1. Cu2HfSe2Te in C2/m: DFT-HSE06 lattice constant a 19.81 Å, lattice constant b 3.977 Å, c-axis lattice parameter 7.257 Å, crystallographic density Dx 6.952 g/cm³, mean nearest-neighbour (NN) spacing 2.489 Å, β (conventional cell) 99.01 °
2. Ga5HfRu in P4/mmm, Ti on the Hf site, sublattice concentration 1/4: DFT-r2SCAN lattice constant a 4.167 Å, c-axis lattice parameter 6.653 Å, mean distance between the dopant and its 14 nearest neighbours 2.932 Å, relative change in volume per atom -1.020 %
3. MnS6Y2Zr in R3: DFT-r2SCAN lattice constant a 6.670 Å, c-axis lattice parameter 17.89 Å
4. Ca5Ga3 in Fmmm: DFT-r2SCAN lattice constant a 11.20 Å, lattice constant b 11.21 Å, c-axis lattice parameter 14.85 Å
5. perovskite yttrium orthoscandate, Hf on the Y site, sublattice concentration 1/8: DFT-HSE06 lattice constant a 5.708 Å, lattice constant b 7.862 Å, c-axis lattice parameter 5.397 Å, mean distance between the dopant and its 6 nearest neighbours 2.213 Å, relative change in volume per atom -0.720 %
6. AgGa2LaRh in Cmme: DFT-r2SCAN lattice constant a 6.180 Å, lattice constant b 6.186 Å, c-axis lattice parameter 10.46 Å
7. shandite (Ni3Pb2S2): DFT-r2SCAN lattice constant a 5.632 Å, c-axis lattice parameter 13.58 Å; vs experimental value: a = 5.576, c = 13.658 Å (shandite (β), 298 K)
8. diindium sulfide in R-3m, Cd on the In site (3-fold site), sublattice concentration 1/16: DFT-r2SCAN lattice constant a 3.929 Å, c-axis lattice parameter 33.90 Å, mean distance between the dopant and its 3 nearest neighbours 2.770 Å, relative change in volume per atom -0.210 %
9. Ga3SSeTe, Al on the Ga site (next to 1 Ga and 3 Se) in a sheet, sublattice concentration 1/18: DFT-r2SCAN lattice constant a 3.831 Å, lattice constant b 19.79 Å, thickness between the outermost atoms 4.946 Å, mean distance between the dopant and its 4 nearest neighbours 2.464 Å, relative change in area per atom -0.016 %
10. Al3PdSc3Si2 in P-62m: DFT-r2SCAN lattice constant a 6.607 Å, c-axis lattice parameter 4.062 Å, crystallographic density Dx 4.092 g/cm³, mean nearest-neighbour (NN) spacing 2.633 Å, minimum distance between any two atoms 2.553 Å
11. Al2TaZn in P4/mmm, Sn on the Ta site, sublattice concentration 1/8: DFT-r2SCAN lattice constant a 3.993 Å, c-axis lattice parameter 3.919 Å, mean distance between the dopant and its 12 nearest neighbours 2.837 Å, relative change in volume per atom 2.494 %
12. BiSb2Te3 in P-3m1: r²SCAN+D3(BJ) lattice constant a 4.341 Å, c-axis lattice parameter 24.37 Å
13. CdPb2SeTe2 in C2/m: DFT-HSE06 lattice constant a 14.77 Å, lattice constant b 4.425 Å, c-axis lattice parameter 12.63 Å, crystallographic density Dx 7.654 g/cm³, mean nearest-neighbour (NN) spacing 2.971 Å, β (conventional cell) 115.1 °
14. Cd2Mg3O7Zn2 in Cm, Al on the Zn site (site 1 of 2), sublattice concentration 1/6: DFT-r2SCAN lattice constant a 10.95 Å, lattice constant b 3.288 Å, c-axis lattice parameter 10.07 Å, mean distance between the dopant and its 4 nearest neighbours 1.790 Å, relative change in volume per atom -0.402 %
15. chalcopyrite cadmium tin diarsenide, Gd on the Cd site, sublattice concentration 1/8: DFT-PBEsol lattice constant a 6.165 Å, c-axis lattice parameter 12.03 Å, mean distance between the dopant and its 4 nearest neighbours 2.791 Å, relative change in volume per atom 2.165 %
16. ordered Cd0.5Zn0.5S0.25Te0.75 in Cm: DFT-r2SCAN lattice constant a 7.514 Å, lattice constant b 4.344 Å, c-axis lattice parameter 14.44 Å, crystallographic density Dx 5.429 g/cm³, mean nearest-neighbour (NN) spacing 2.638 Å, average distance between Zn and its 4 nearest neighbours 2.619 Å